First-principles data

cubic GaAs(111)B with a rhombohedral RbNdS2(0001) overlayer; r2SCAN+rVV10; ideal work of separation 0.515 J/m2; shortest interfacial contact distance 3.45 Å; interfacial dipole -2.98 eV
fcc Pd(111) with an A15 Nb3Au(111) overlayer; r2SCAN+rVV10; ideal work of separation 4.66 J/m2; shortest interfacial contact distance 2.53 Å; work function of Nb3Au minus that of Pd -1.37 eV
Fd-3m Si(100) on Aem2 Bi2TeO5(100); r2SCAN+rVV10; ideal work of separation 1.72 J/m2; shortest interfacial contact distance 1.56 Å; interfacial dipole 0.0562 eV
cubic RbCaF3(100) with a hexagonal C(0001) overlayer; r2SCAN+rVV10 (remark: this method failed a lab check: work of separation); ideal work of separation 0.312 J/m2
thortveitite-type In2Si2O7(110) with a tetragonal NbP(103) overlayer; r2SCAN+rVV10 (remark: this method failed a lab check: work of separation); ideal work of separation 1.42 J/m2
tetragonal PbTiO3(100) with an orthorhombic Sb2S3(101) overlayer; r2SCAN+rVV10; ideal work of separation 0.590 J/m2; shortest interfacial contact distance 2.16 Å; interfacial dipole 1.07 eV
MoSi2-type OsAl2(001) with a fcc Ag(100) overlayer; r2SCAN+rVV10 (remark: this method failed a lab check: work of separation); ideal work of separation 2.29 J/m2
cubic ZnSe(110) with a sillenite Bi12SiO20(110) overlayer; r2SCAN+rVV10; ideal work of separation 0.438 J/m2; shortest interfacial contact distance 1.94 Å; interfacial dipole -0.904 eV
tetragonal Ba3SiO5(112) with an orthorhombic Sr2SnS4(010) overlayer, fit 2; r2SCAN+rVV10; ideal work of separation 1.21 J/m2; shortest interfacial contact distance 2.43 Å; interfacial dipole 2.04 eV
Ga-terminated Ti2GaC(0001) (211 MAX type)–Ca(111) interface; r2SCAN+rVV10; ideal work of separation 2.11 J/m2; work of adhesion Wad (at most 2γ_metal) 1.12 J/m2; contact angle θ 0 degrees; separation between the metal and substrate slabs 2.13 Å
cubic BaNbO3(100) with a cubic ZrIr3(100) overlayer; r2SCAN+rVV10; ideal work of separation 3.76 J/m2; shortest interfacial contact distance 2.13 Å; work function of ZrIr3 minus that of BaNbO3 2.66 eV
Fm-3m Pt(110) on P4/mmm MnIr(110); r2SCAN+rVV10; ideal work of separation 4.53 J/m2; shortest interfacial contact distance 2.34 Å; work function of Pt minus that of MnIr 0.628 eV
P4/nmm PaAs2(001) on C2/m Al2O3(100); r2SCAN+rVV10 (remark: this method failed a lab check: work of separation); ideal work of separation 0.368 J/m2
R-3m Th3N4(0001) on F-43m GaAs(111)B; r2SCAN+rVV10; ideal work of separation 1.30 J/m2; shortest interfacial contact distance 1.84 Å; interfacial dipole -0.748 eV
cubic Ge(110) with an orthorhombic PbZrO3(100) overlayer, fit 4; r2SCAN+rVV10; ideal work of separation 0.806 J/m2; shortest interfacial contact distance 1.90 Å; interfacial dipole -0.854 eV
cubic Y2O3(110) with a fcc Cu(100) overlayer; r2SCAN+rVV10 (remark: this method failed a lab check: work of separation); ideal work of separation 1.21 J/m2